First-principles data

According to an independent-particle absorption spectrum with spin-orbit coupling (r²SCAN, with HSE06's shift), Cs2Mg2Te3 in C2/m (gap: HSE06, wavelength: 589, thickness: 500) has a calculated absorption onset relative to the band gap with spin–orbit coupling of 0.47 eV, a n(589 nm) with SOC of 2.29 and a birefringence at 589 nm with SOC of 0.028. At the DFT (r2SCAN) level, Li13Ag3 in Pm-3m shows a bulk modulus B of 22 GPa. According to r²SCAN+rVV10, Co3Ni13 in Amm2 has a bulk modulus B of 229 GPa. According to HSE06 with independent particles, SrNdCrO4 in I4mm has an Abbe number from the HSE06 band structure of 36.5, an ε_∞ (HSE06-IPA) of 4.10 and an optical absorption coefficient at 193 nm (HSE06 bands) of 34.39 per μm.